one H2O molecule on free-standing monolayer h-BN with a ten-atom hole (two fused rings) whose 8 rim atoms each carry one H, defect relaxes to a structure with nonequivalent sides, one referred to as upper, at the TS for threading through by r2SCAN+rVV10 (remark: the molecule can also react with the sheet) => computed E$_{gap}$(Γ) for a sheet supercell of 94 atoms 4.71 eV